Simulation summary

Cu2MnSiSSe3 (Cm) by GGA-PBEsol (remark: without LO-TO splitting) → ω_max(Γ) 449 1/cm
HfV3 (#129) by DFT-LDA → atomic volume 14.6 Å^3/atom